Rh₃Sr₃P₂ [Pnma] by r2SCAN -> maximum ρλ over the transport axes 61.8 ×10⁻¹⁶ Ω m²